Computed values

Crystal, Symmetry, Case, Functional, Remark, Result
orthorhombic In2RhCa, "Cmcm, No. 63", -, SevenNet-l3i5 (machine-learned potential), without LO-TO splitting, top optical phonon 164 cm-1
Al4NP2Sb, Pm, Pm order with 46% unlike pairs, HSE, -, calculated band gap 0.0 eV